According to ωB97M-V//ωB97X-D3(BJ), the gas-phase dissociation Si(iBu)F2⁺ → Si(iBu)F + F⁺ (remark: not checked against measurements) has a dissociation energy at 0 K of 15.56 eV.

At the ωB97M-V//ωB97X-D3(BJ) level, the gas-phase dissociation SnMe3Ph⁺ → SnMe3⁺ + Ph (remark: not checked against measurements) shows a dissociation energy at 0 K of 1.32 eV.

At the ωB97M-V//ωB97X-D3(BJ) level, the breakup of the free negative ion MoCl(CO)2⁻ into Mo(CO)2 and Cl⁻ fragments (remark: not checked against measurements; a ground state's spin is unsure) shows a dissociation energy at 0 K of 3.15 eV.

At the ωB97M-V//ωB97X-D3(BJ) level, the gas-phase dissociation HiPr-amd⁺ → CH3CHNHC(CH3)NCH(CH3)2⁺ + CH3 (parent molecule: N,N'-diisopropylacetamidine) (remark: not checked against measurements) shows a dissociation energy at 0 K of 1.35 eV.

At the ωB97M-V//ωB97X-D3(BJ) level, the gas-phase dissociation GaMe2(dmae)⁺ → GaMe2⁺ + dmae (dmae: 2-dimethylaminoethoxo) (remark: not checked against measurements) shows a dissociation energy at 0 K of 2.62 eV.

At the ωB97M-V//ωB97X-D3(BJ) level, the gas-phase dissociation AlCl(OMe)⁺ → Al(OMe) + Cl⁺ (remark: not checked against measurements) shows a dissociation energy at 0 K of 8.58 eV.

At the ωB97M-V//ωB97X-D3(BJ) level, the gas-phase dissociation APTES⁺ → Si(OEt)3 + NH2CH2CH2CH2⁺ (rearranged) (parent molecule: (3-aminopropyl)triethoxysilane) (remark: not checked against measurements) shows a dissociation energy at 0 K of 1.99 eV.

At the ωB97M-V//ωB97X-D3(BJ) level, the gas-phase dissociation Rh(C5Me5)(CO)⁻ → Rh(CO) + C5Me5⁻ (remark: not checked against measurements) shows a dissociation energy at 0 K of 2.71 eV.